DFT results

When Ga substituting for Co (site 1 of 3) in Ru2RhCo3Al6 in P1 (1 in 9) is calculated with TASK, the near-EF spin polarization is 2.57 %, the net magnetic moment of the simulation cell (spin only) is 1.216 μB and the largest single-site spin moment (m_max) is 0.574 μB. We ran HSE06 on a substitutional Gd atom in body-centered cubic W (1 out of 32) and found that its near-EF spin polarization is -0.91 %, its net magnetic moment of the simulation cell (spin only) is 7.05 μB and its largest single-site spin moment (m_max) is 7.091 μB.